Simulation summary

half-Heusler MgPdSb, structure optimized with r2SCAN; HSE06 + Boltzmann transport with a constant mean free path (remark: the same calculation in r2SCAN missed its lab check); ordinary weak-field Hall coefficient at 295 K (negative if electron-like) 2.35 ×10⁻¹⁰ m³/C
polar orthorhombic (Pca21) Hf0.5Zr0.5O2 with Ga on 12.5% of the cation sites and Ta on 12.5% of the cation sites, stress-free, one quasi-random Hf12Zr12Ga4Ta4O64 cell; LDA (remark: not checked against measurements); lattice constant a 5.200 Å; lattice constant b 4.940 Å; lattice constant c 4.978 Å
gaseous Ru(OMe)2, name: dimethoxoruthenium; binary-encounter-Bethe (BEB) theory on Hartree-Fock orbitals with an ωB97M-V threshold (remark: not checked against measurements; Hartree-Fock's electronic state may differ from DFT's); electron-impact ionization rate coefficient (Maxwellian electrons, kT = 2 eV) 3e-16 m³/s; electron-impact ionization rate coefficient (Maxwellian electrons, kT = 3 eV) 2.4e-15 m³/s; electron-impact ionization rate coefficient (Maxwellian electrons, kT = 5 eV) 1.6e-14 m³/s; electron-impact ionization rate coefficient (Maxwellian electrons, kT = 10 eV) 8.5e-14 m³/s
B segregant at the coincidence interface between Rh(111) and β-Si3N4(0001), 1 solute per 1.56 nm², 25:3 surface unit cell match, twist angle 30°, Si3N4 strain 2% and 2%; PBEsol (remark: the same calculation in r2SCAN missed its lab check; an idealized interface, with no sites tried inside the Si3N4; includes a transfer of charge that parted faces wouldn't have); Rice-Wang change in the work of separation per solute atom (negative if embrittling) (solute on the Si3N4 fracture surface) 1.07 eV
sp²-hybridized amorphous BN, one HCl molecule, guest in the most stable position of one cell, its centre 2.8 Å from the nearest atom of the empty glass, nearest guest–host pair H–N at 2.34 Å; rev-vdW-DF2 on r2SCAN+rVV10 geometries (remark: not checked against measurements; the glass is a bond-switching model; for the intact gas, which may also react with the glass); solution energy (from the free gas, negative if bound) -0.15 eV
aluminium arsenide, Ag_{i} center; r2SCAN with HSE06 band edges (remark: a lower state may be missing); highest stable charge 1 e; lowest stable charge 0.00 e
free-standing Hf0.5Zr0.5O2 slab (parent phase: monoclinic P21/c, orientation: (010), cation layers: 6), interleaved Hf and Zr planes, top and bottom surfaces each with 1 NH3 adsorbed per 27 Å² cell; HSE06 on r2SCAN+rVV10 geometries (remark: this method missed its lab check; sensitive to the arrangement of H; the k-mesh can miss a band edge); ionisation energy (from the bulk band edge, face with the higher vacuum level) 7.38 eV; ionisation energy (from the bulk band edge, face with the lower vacuum level) 7.33 eV
aluminium nitride, Pd_{i} center; r2SCAN with HSE06 band edges (remark: a lower state may be missing; less sure for a partly filled d or f shell; the host's gap may be too narrow); transition level above valence band (+1/0) 1.92 eV; transition level below conduction band (+1/0) 3.68 eV